Computed values

amorphous InGaZnO₄ (a-InGaZnO₄), defect-free; LAK on r²SCAN geometries (remark: such values missed their lab check; a learned potential made the glass); mean size of the quadrupole coupling C_Q of ⁶⁷Zn (highest of 8 quenched samples): 24.5 MHz; scatter (1σ) of the mean size of the quadrupole coupling C_Q of ⁶⁷Zn (over 8 quenched samples): 1.5 MHz; mean size of the quadrupole coupling C_Q of ⁷¹Ga (mean over 8 quenched samples): 16.2 MHz; mean size of the quadrupole coupling C_Q of ⁷¹Ga (lowest of 8 quenched samples): 14.4 MHz; mean size of the quadrupole coupling C_Q of ⁷¹Ga (highest of 8 quenched samples): 18.0 MHz; scatter (1σ) of the mean size of the quadrupole coupling C_Q of ⁷¹Ga (over 8 quenched samples): 1.1 MHz